Q: What does GGA-PBEsol give for a platinum atom occupying an indium lattice site in delafossite InAgO₂ (sublattice concentration 1/7)?
A: The substitution energy E_sub is 3.17 eV.

Q: What does GFN1-xTB (tight binding) give for NiTi₃S₆ [P3̄1c]?
A: The density of states within about 0.4 eV of the Fermi energy is 1.937 states/eV per atom.